Calculated properties

crystal, system, functional, remark, lower bound on log₁₀(r_TiN(100)/r_Si3N4) at 150 °C, upper limit of lg(R_TiN(100)/R_Si3N4) at T = 150 °C
bare TiN(100) versus amorphous Si3N4 with 4.3 NH2 and 4.3 NH per nm², "initial uptake of (2,4-dimethylpentadienyl)(ethylcyclopentadienyl)ruthenium after the inhibitor pyridine (100 Pa; a layer with a one-molecule gap in each cell wherever it stays), precursor at 10 Pa", transition-state theory on optB88-vdW//r2SCAN+rVV10 (no better than guessing on published processes), "r2SCAN+rVV10 missed its lab check on sticking probabilities; first steps on ideal surfaces, not a film's selectivity; one patch of a glass that a learned potential made; the limits are for a further step that takes 1 s or no time; the slab has a lower form; this approach missed its lab check on selectivity; uptake on Si3N4 may be too low; uptake on TiN(100) may be too low", -63.0, -55.0